First-principles data

DFT (r2SCAN) gives triclinic Cu4Hg2SiGeS4Se4 [P1, No. 1] a mass per unit volume of 5.886 g cm⁻³, an avg. NN distance r_NN of 2.306 Å, a cell parameter a of 6.629 Å, a cell parameter along the b axis of 6.689 Å, a unit-cell parameter c of 7.965 Å and an average distance between Ge and its 4 nearest neighbours of 2.323 Å.

DFT (r2SCAN) predicts that In3GaSb2Bi2 [C2] has a mass per unit volume of 6.352 g cm⁻³, an avg. NN distance r_NN of 2.762 Å, a cell parameter a of 14.62 Å, a cell parameter along the b axis of 6.557 Å, a unit-cell parameter c of 6.555 Å and a conventional unit-cell parameter β of 116.5 deg.

hybrid DFT (HSE06) predicts that orthorhombic Cs2PtI2Br2 [Pmm2, No. 25] has a mass per unit volume of 4.309 g cm⁻³, an avg. NN distance r_NN of 2.876 Å, a cell parameter a of 5.104 Å, a cell parameter along the b axis of 8.133 Å, a unit-cell parameter c of 8.120 Å and an average I nearest-neighbor distance of 2.598 Å.

DFT (r2SCAN) gives SnPb5S3TeSe2 [Cm] a mass per unit volume of 7.365 g cm⁻³, an avg. NN distance r_NN of 2.921 Å, a cell parameter a of 22.51 Å, a cell parameter along the b axis of 4.314 Å, a unit-cell parameter c of 7.550 Å and a conventional unit-cell parameter β of 109.1 deg.

hybrid DFT (HSE06) predicts that monoclinic Na2Li2ZrS3O [Cm, No. 8] has a mass per unit volume of 2.727 g cm⁻³, an avg. NN distance r_NN of 2.275 Å, a cell parameter a of 13.16 Å, a cell parameter along the b axis of 3.617 Å, a unit-cell parameter c of 7.950 Å and a conventional unit-cell parameter β of 122.1 deg.

DFT (PBEsol) predicts that monoclinic AlGa3O4 [C2, No. 5] has a mass per unit volume of 4.697 g cm⁻³, an avg. NN distance r_NN of 1.916 Å, a cell parameter a of 5.108 Å, a cell parameter along the b axis of 8.256 Å, a unit-cell parameter c of 5.111 Å and a conventional unit-cell parameter β of 100.0 deg.

rVV10 gives monoclinic Ag6Cu3Al2Sn4 [C2/m, No. 12] a mass per unit volume of 7.521 g cm⁻³, an avg. NN distance r_NN of 2.768 Å, a cell parameter a of 12.96 Å, a cell parameter along the b axis of 4.276 Å, a unit-cell parameter c of 12.60 Å and a conventional unit-cell parameter β of 120.2 deg.

DFT (r2SCAN) gives tetragonal ZrSc5Fe4Cu2 [I4/mmm, No. 139] a mass per unit volume of 5.853 g cm⁻³, an avg. NN distance r_NN of 2.700 Å, a cell parameter a of 4.449 Å, a unit-cell parameter c of 19.11 Å, an average distance between Sc and its 13 nearest neighbours of 2.886 Å and an average distance between Zr and its 13 nearest neighbours of 2.871 Å.